{"formula": "Ru(0001), with a quarter layer of O in hcp hollows (2×2)", "case": "Al atom (in CH3Al; bonded to C, and to O and 2 Ru of the surface) of reacted AlHMe2 (split into CH4Al (on O and Ru) and CH3 (on Ru)), coverage 0.99 per nm²", "xc": "r2SCAN ΔSCF on r2SCAN+rVV10 geometries", "remark": "not checked against measurements; other products may be lower", "core-level Al 2p3/2 binding-energy shift (relative to Al bonded to H and 2 C in gaseous AlHMe2, after adding the adsorbate-free surface's work function) [eV]": -1.53, "initial-state part of the Al 2p3/2 shift (relative to Al bonded to H and 2 C in gaseous AlHMe2, after adding the adsorbate-free surface's work function) [eV]": 1.61, "final-state (screening) part of the Al 2p3/2 shift (relative to Al bonded to H and 2 C in gaseous AlHMe2, after adding the adsorbate-free surface's work function) [eV]": -3.14}
{"formula": "4H-silicon carbide", "case": "carbon vacancy paired with a phosphorus-for-silicon substitution, 4H polytype, charge +2, spin 1/2, on the quasi-cubic site of C and the quasi-cubic site of Si, about C3v symmetry, nucleus: C with 4 Si at 1.85 to 1.90 Å, 4.87 Å from the atom with the most spin, mean of 3 alike", "xc": "DD-PBE0 on HSE06 geometries", "isotropic ¹³C hyperfine coupling constant [MHz]": 12.7, "b(¹³C) (where A∥ = a + 2b) [MHz]": 2.89, "net unpaired spin inside the atomic Voronoi polyhedron [electrons]": 0.028}
{"formula": "tin on the zinc site near the interface of a-Al2O3 on a-InGaZn4O7", "case": "6.8 Å into the amorphous InGaZn4O7 from interface 1", "xc": "TASK", "remark": "one site in one model; shallow levels aren't counted", "most stable charge state over the full E_F range of the a-InGaZn4O7 bandgap [e]": 2}
{"formula": "glassy Si2N2O", "case": "reaction Si-N + NH3 → Si-NH2 + H-N of one molecule with one Si-N bond, at one 1.87 Å bond picked for a low product, with the attacked Si bonded to 1 O and 3 N, and the leaving N to 3 Si at angles of 89° and 153° to the bond", "xc": "transition-state theory on r2SCAN+rVV10", "remark": "not checked against measurements; a learned potential made the glass; the highest of 2 saddles; no tunnelling or back reaction", "log10 of the attempt frequency in s⁻¹ at 900 °C, including the zero-point energy factor": 13.0}
{"formula": "initially bare Ag(111), after adsorbing 13.9 Cl per nm²", "case": "reaction HCl(g) → Cl(surface) + 1/2 H2(g), 0.86 nm² cell", "xc": "RPBE//r2SCAN+rVV10", "remark": "r2SCAN+rVV10 missed its lab check; a rebuilt layer, which a real surface needn't reach", "cumulative average reaction energy up to this coverage, starting from zero [eV]": -0.01}
{"formula": "gaseous ZnMe(iPr)", "case": "name: isopropyl(methyl)zinc", "xc": "ωB97M-V without VV10//ωB97X-D3(BJ)", "electric dipole moment [D]": 0.17}
{"formula": "MoBr4", "sg": "C2/m", "xc": "optB88-vdW//rev-vdW-DF2", "remark": "not checked against measurements; open d shells are described poorly without a U", "ΔG_f(200 °C) from Mo(s) and Br2(g, 1 bar), harmonic approximation [eV atom⁻¹]": -0.524, "ΔG_f(300 °C) from Mo(s) and Br2(g, 1 bar), harmonic approximation [eV atom⁻¹]": -0.460, "ΔG_f(400 °C) from Mo(s) and Br2(g, 1 bar), harmonic approximation [eV atom⁻¹]": -0.397}
{"formula": "polar orthorhombic (Pca21) Hf0.5Zr0.5O2 with Sc on 6.25% of the cation sites and F on 3.12% of the anion sites", "case": "stress-free, one quasi-random Hf15Zr15Sc2O62F2 cell, single domain, axis 1 the long one and 3 along the polarization as counted from fluorite", "xc": "DFT-r2SCAN", "remark": "not checked against measurements", "stiffness matrix element C11 [GPa]": 365, "stiffness matrix element C22 [GPa]": 393, "stiffness matrix element C33 [GPa]": 390, "stiffness matrix element C23 [GPa]": 128, "stiffness matrix element C13 [GPa]": 104, "stiffness matrix element C12 [GPa]": 139}
{"formula": "low-cristobalite SiO2(101) carrying 4.9 single silanol (≡Si–OH) sites per nm²", "case": "etch step (*O)3Si(NH2) + H2O(g) → (*O)2Si(NH2)(OH) + *OH (H2O breaking the Si-O back bond), 1.63 nm² cell", "xc": "transition-state theory on HSE06-D3(BJ)//r2SCAN+rVV10 with a CCSD(T) cluster correction", "remark": "r2SCAN+rVV10 missed its lab check on barriers", "log10 reaction rate (s⁻¹ per free site, from gas, 1 Torr, 25 °C)": -19.6, "log10 reaction rate (s⁻¹ per free site, from gas, 1 Torr, 250 °C)": -10.5, "log10 reaction rate (s⁻¹ per free site, from gas, 1 Torr, 600 °C)": -5.6, "log10 of the forward rate constant (s⁻¹) at 25 °C, starting from the adsorbed reactant": -16.7, "log10 of the forward rate constant (s⁻¹) at 250 °C, starting from the adsorbed reactant": -4.5, "log10 of the forward rate constant (s⁻¹) at 600 °C, starting from the adsorbed reactant": 2.0}
{"formula": "a-HfO2 (6.7 OH/nm²)", "case": "reaction O-H* + Hf(OtBu)4 → O-Hf(OtBu)3* + tBuOH (Hf(OtBu)4 = tetrakis(tert-butoxo)hafnium) at a full inhibitor layer of aniline (bound by aniline + OH* → C6H6N* + H2O; 4.2 per nm²), less one molecule per cell,, 1.19 nm² cell", "xc": "HSE06-D3(BJ)//r2SCAN+rVV10", "remark": "not checked against measurements; a surface atom is drawn up, over an unknown barrier; an unconfirmed saddle; one patch of a glass that a learned potential made", "ΔE_TS (vs. separated reactants) [eV]": 0.50, "ΔE‡ shift of the TS level by the inhibitor (inhibited − uninhibited, best site on each) [eV]": 2.63}
{"formula": "strained Si(001)-2x1:H (+1.5% in-plane, negative for compression)", "case": "reaction GeH4(g) + H* → GeH3* + H2(g) (exchange with a surface group; the molecule's Ge atom gives one of its own H atoms to the leaving group, and takes the surface's) at a surface Si atom, 2.44 nm² cell", "xc": "RPBE//r2SCAN+rVV10", "remark": "not checked against measurements; a lower path may exist", "activation barrier from the adsorbed state [eV]": 1.93, "relative energy of the transition state (zero = separated reactants) [eV]": 2.11, "reverse activation energy from the adsorbed products [eV]": 2.21, "overall kinetic barrier for reaction and desorption (largest cumulative climb between any state and a later one) [eV]": 2.11}
{"formula": "non-crystalline In–Ga–Zn oxide with [In]:[Ga]:[Zn] = 5:1:3", "case": "Zn atom (bonded to 4 O; 3.71 Å from the defect) at an O vacancy holding one H (charge +1; as H on metal; the missing O was bonded to 3 In and 1 Zn; nearest metals Zn at 1.8 Å, In at 2.2 Å, In at 2.3 Å, In at 2.5 Å and In at 3.6 Å)", "xc": "LAK on r2SCAN geometries", "remark": "such values missed their lab check; a learned potential made the glass", "⁶⁷Zn quadrupolar coupling constant C_Q [MHz]": 18.6}
{"formula": "one In adatom on unsupported graphene with a tri-vacancy", "xc": "RPBE on r2SCAN+rVV10 geometries", "remark": "not checked against measurements; leaving the opening costs more; this method shows no barrier at that structure", "out-of-plane migration barrier through the layer, starting at the deepest site [eV]": -0.23}
{"formula": "amorphous In-Ga-Zn oxide (In:Ga:Zn = 2:2:1)", "case": "Ga atom (bonded to 5 O at 1.89 to 1.97 Å), defect-free, quenched sample 2", "xc": "LAK on r2SCAN geometries", "remark": "such values missed their lab check; a learned potential made the glass", "⁷¹Ga quadrupole coupling constant (C_Q) [MHz]": -14.7}
{"formula": "SiMe3(OH) adsorbed on Ir(111), with a quarter layer of O in fcc hollows (2×2)", "case": "coverage 0.98 per nm², intact", "xc": "r2SCAN+rVV10", "adsorbate net charge from Bader analysis [e]": 0.13, "Δφ upon adsorption [eV]": -1.09}
{"formula": "Mg2Cu3Si (magnesium copper silicide)", "sg": "P63/mmc", "xc": "DFT-r2SCAN", "lattice parameter a [Å]": 4.9745, "c-axis length [Å]": 7.8202, "measured": "a = 5, c = 7.87 Å (MgZn2 type (C14))"}